First-principles data

| Compound | Space group | System | Theory | Remark | Result |
|---|---|---|---|---|---|
| tetragonal CuSnO2 | P4mm, No. 99 | - | DFT (LDA) | - | energy of formation -1.00 eV/atom |
| strontianite (SrCO3) | - | (001) surface, 8.4 Å thin film | DFT (PBEsol) | - | ionization energy 4.46 eV |
| cubic Cs2IrCl6 | Fm-3m, No. 225 | - | DFT (PBEsol) | - | energy of formation -1.29 eV/atom |
| monoclinic ZrTi2SnS8 | P2, No. 3 | ultrathin sheet, 1-layer | rev-vdW-DF2 | - | energy of formation -1.16 eV/atom |
| (11-20) rhombohedral ordered In0.6Ga0.4P0.2As0.8 surface | R3m, No. 160 | 4.2 Å thin film | DFT (PBE) | - | ionization energy 5.22 eV |
| Sn3S4Se2 | - | ultrathin sheet | HSE06@PBE | - | calculated widest gap near the Fermi level 1.863 eV; calculated gap between filled and empty levels 1.863 eV |
| SnGe3 | P63mc | neutral Sn vacancy, 32-atom cell, Sn-rich | revPBE | doubtful: it includes the strain energy of another functional's geometry | defect formation energy 1.70 eV |
| HfZrN2S | Cm | - | DFT (r2SCAN) | - | energy of formation -1.90 eV/atom |
| orthorhombic V2InB2 | Cmmm, No. 65 | - | DFT (PBE) | - | calculated band gap 0.00 eV |
| rhombohedral ordered KCl0.5Br0.5 | R-3m, No. 166 | - | DFT (PBEsol) | - | volume 32.8 Å³/atom |
| (101) theta-Al2Cu surface | I4/mcm, No. 140 | 7.5 Å thin film | DFT (PBEsol) | - | surface energy 1.31 J/m2 |
| monoclinic ordered Cd0.2Zn0.8S0.2Se0.8 | Cm, No. 8 | neutral zinc monovacancy (site 2 of 4), 30-atom cell, chemical potentials of the pure elements | MACE-MPA-0 (machine-learned potential) | - | defect formation energy 2.78 eV |